{"formula": "Rh2AgZn3", "sg": "P4/mmm", "xc": "AM05", "volume per atom [Å^3/atom]": 14}
{"formula": "orthorhombic MgLa", "sg": "No. 74", "xc": "PBEsol", "resistivity ρ at 300 K [micro-ohm cm]": 54}
{"formula": "orthorhombic NaLaPbSeTe2", "sg": "No. 63", "xc": "r2SCAN", "formation energy [eV atom⁻¹]": -1.2}
{"formula": "hexagonal GaInSb", "sg": "No. 194", "xc": "SevenNet-l3i5 (machine-learned potential)", "volume per atom [Å^3/atom]": 26}
{"formula": "tetragonal Al5Ni4Nb", "sg": "No. 123", "xc": "LDA", "formation energy [eV atom⁻¹]": -0.6}
{"formula": "KLi6AsO6", "sg": "R-3m", "xc": "PBEsol", "computed bandgap [eV]": 2.8}
{"formula": "rhombohedral SrBaKRbCl6", "sg": "No. 146", "xc": "PET-OMAD-S+D3(BJ) (machine-learned potential)", "lowest ω_opt(Γ) (< 0 if imaginary) [cm-1]": 58.25}
{"formula": "rhombohedral Ir3CoSb4Te4", "sg": "No. 146", "xc": "r2SCAN", "remark": "without LO-TO splitting", "highest-frequency Γ mode without LO–TO splitting [cm-1]": 235}
{"formula": "orthorhombic Nb4CN3", "sg": "No. 25", "xc": "PBEsol", "resistivity ρ at 300 K [micro-ohm cm]": 20}
{"formula": "monoclinic TaZrC", "sg": "No. 12", "xc": "r2SCAN+SOC", "formation energy [eV atom⁻¹]": -0.7}
{"formula": "orthorhombic TaTi2Ge2Si4", "sg": "No. 21", "xc": "PBEsol+DMFT", "max. long-lived d moment (PM state) [μ_B]": 0.054, "largest instantaneous d-shell moment m_inst [μ_B]": 1.629, "mass enhancement factor": 1.072}
{"formula": "rhombohedral ordered In0.5Ga0.5Se", "sg": "No. 166", "xc": "r2SCAN", "formation energy [eV atom⁻¹]": -0.5}